Computed values

the elementary step CoH(PF3)4* ⟶ CoH(PF3)3* + PF3* on CoSi2(111) (Si termination) precovered with 2.7 N(CH3)2/nm² (1.49 nm² surface supercell) was studied in RPBE//rev-vdW-DF2 (remark: the reactant is unbound in this method, so this means little), where its intrinsic activation energy of the surface step, from the adsorbed reactant equals 1.81 eV.
the reaction SiCl4* → SiCl3* + Cl* on Si-terminated PtSi(011) (axes b < a < c) precovered with 3.8 CH2CHCH2 per nm² (1.58 nm² surface supercell) was studied in optB88-vdW//rev-vdW-DF2 (remark: the same calculation in rev-vdW-DF2 missed its lab check on clean surfaces' barriers; the barrier may be too high, as the path starts above the reactants' lowest state; the barrier may be too low, as DFT didn't follow the whole path), where its intrinsic activation energy of the surface step, from the adsorbed reactant equals 1.22 eV and its E_a,app (from the gas-phase reactant) equals 0.54 eV.
the reaction Rh(CH2CHCH2)(CO)2* → Rh(CO)2* + CH2CHCH2* on Rh(211) precovered with 7.5 NH per nm² (1.07 nm² cell) was studied in optB88-vdW//rev-vdW-DF2 (remark: the same calculation in rev-vdW-DF2 missed its lab check on clean surfaces' barriers; the layer rearranges into a higher form than its reference, and a lower one may exist), where its intrinsic activation energy of the surface step, from the adsorbed reactant equals 0.42 eV and its E_a,app (from the gas-phase reactant) equals -1.73 eV.
the reaction W(CH3)6* → W(CH3)5* + CH3* on Si-terminated tetragonal WSi2(112) precovered with 14.5 Si per nm² (1.24 nm² surface supercell) was studied in optB88-vdW//rev-vdW-DF2 (remark: the same calculation in rev-vdW-DF2 missed its lab check on clean surfaces' barriers; an adsorbed state may be short-lived; the search may have missed a lower arrangement of the layer), where its intrinsic activation energy of the surface step, from the adsorbed reactant equals 0.71 eV.